Simulation summary

We ran a learned potential (on structures that it relaxed and DFT didn't) on Cu3Se2 (space group No. 113) (ion: Cu, by: vacancy, directions: 1) and found that its diffusion barrier of copper vacancies along the easiest route, computed with a machine-learning force field (MLFF) is 0.39 eV.